Calculations on Hf3GeN2 (P63/mmc) with BEEF-vdW yield a N(E) within ~0.4 eV of EF of 0.314 states/eV per atom.
Calculations on Mn_Mg (next to 5 Au, 3 In and 6 Mg) in InAu3Mg4 (R-3m) (6.25% Mn) with r²SCAN yield a N(E) within ~0.4 eV of EF of 0.289 states/eV per atom, a spin polarization near the Fermi level of -9.23 %, a total spin magnetic moment of the cell of 3.792 μ_B and a largest local magnetic moment (spin contribution) of 4.157 μ_B.
Calculations on a (010)-oriented surface of In2CdCu2Se5 (Cm) (8.3 Å film) with HSE (remark: doubtful: it includes the strain energy of another functional's geometry) yield a surface energy of 0.35 J/m^2.
Calculations on a (010)-oriented slab of AgOF (about 10 Å thick (on the ordered crystal's own axes), with Au for the outermost Ag) with GGA-PBEsol yield an average distance from each atom to its closest neighbor of 1.841 Å, a height difference Δz between the highest and lowest atoms of 8.188 Å and a first-neighbor distance from a substitutional site to the film's host atoms of 2.030 Å.
With HISS, we obtain for a (10-10)-oriented surface of NiTiSi (P-62m) (5.2 Å film) a N(E) within ~0.2 eV of EF of 0.424 states/eV per atom.
Calculations on Hf3PdNi2Al3 (P-62m) with PET-OMat-S (machine-learned potential) yield an atomic volume of 16.3 Å^3/atom.
With PET-OMat-S (machine-learned potential), we obtain for Cu4W3NbTi4 (I4mm) an isotropic aggregate VS of 2.607 km/s and a θD from elastic constants of 352.1 K.
With r²SCAN, we obtain for ZnTi2O (Cmcm) an atomic volume of 12.5 Å^3/atom.
Calculations on Co_Li (site 3 of 3) in beta-TaLi3O4 (1 in 12) with BEEF-vdW yield a total spin magnetic moment of the cell of 2.001 μ_B and a largest local magnetic moment (spin contribution) of 1.941 μ_B.
Calculations on AgMgBa (P4/nmm) with HSE yield a N(E) within ~0.2 eV of EF of 0.779 states/eV per atom.
Calculations on a (110)-oriented surface of Ga2Mg (I4/mmm) (6.4 Å film) with HSE yield a theoretical energy gap of 0.00 eV.
Calculations on PdCu2Al (F-43m) with r²SCAN yield a N(E) within ~0.2 eV of EF of 0.307 states/eV per atom and a ⟨vF⟩ of 11.03 10⁵ m/s.
With r²SCAN, we obtain for Pt_i^{0} in Au2PtIrBa6 (R3) (30-atom cell) a max. displacement of host atoms of 0.221 Å.
Calculations on AuCsTe2Se (C2/c) with WC yield a theoretical max. energy gap near EF of 0.695 eV and a theoretical E_LUMO − E_HOMO of 0.695 eV.
With GGA-PBEsol, we obtain for W14TaTi (Cmmm) a N(E) within ~0.4 eV of EF of 0.418 states/eV per atom.
With HSE, we obtain for Va_Sr^{0} in Pt3SrSi2 (P63/mmc) (36-atom cell) (remark: doubtful) a N(E) within ~0.4 eV of EF of 0.370 states/eV per atom.
Calculations on Al3AgLa3Ge2 (P-62m) with SevenNet-0 (machine-learned potential) yield a bulk modulus K of 58 GPa.
With PBEsol+DMFT, we obtain for the (010) surface of Sr2FeO3 (Immm) (7.6 Å film) a maximum long-time d-shell magnetic moment in the paramagnetic phase of 3.821 μ_B and a max. instantaneous d moment of 3.869 μ_B.
With r2SCAN+D4, we obtain for S_Te (site 1 of 2) in ordered CdSe0.6Te0.4 (Cm) (1 in 6) a substitution energy of -0.70 eV.
Calculations on Ca7Ba2 (P-31m) with r2SCAN+D3(BJ) (remark: doubtful: it includes the strain energy of another functional's geometry) yield an E_f of 0.04 eV per atom.
Calculations on a (100)-oriented surface of ZrLi2O3 (Cmmm) (8.4 Å film) with r2SCAN+rVV10 (remark: doubtful: it includes the strain energy of another functional's geometry) yield a surface energy of 1.08 J/m^2.
Calculations on a neutral La vacancy (site 2 of 2) in La3Rh9B2Ge (P-3m1) (30-atom cell, from the pure elements) with r²SCAN yield an energy of formation of 6.78 eV.
With LDA, we obtain for Ba2CN2Br2 (C2/m) (remark: doubtful) a harmonic mean of the directional hole effective masses of 1.701 m_0.
With LDA, we obtain for the (110) surface of Ti5Ru4Ga (P4/mmm) (4.3 Å film) (remark: doubtful: it includes the strain energy of another functional's geometry) a surface energy of 2.58 J/m^2.